First-principles data

r²SCAN predicts that a Ni₄SmLa₃(100) slab in No. 6 (no spin) has a surface energy per unit area of 0.95 J/m^2.
r2SCAN+U gives Ni$_{2}$TiSi$_{2}$O$_{8}$ in P2$_{1}$/c a largest local moment of 1.70 μB, a magnetization of 0.00 T and a ferromagnetic stabilization energy relative to the lowest competing magnetic order of -5 meV per magnetic atom.